Simulation summary

SCAN run on Ti4InCN2 (space group P-6m2, no. 187) finished: electronic density of states near the Fermi level (within about 0.2 eV) = 0.433 states/eV per atom
r2SCAN run on VTaSi (space group I4/mmm) finished: electronic density of states near the Fermi level (within about 0.2 eV) = 0.764 states/eV per atom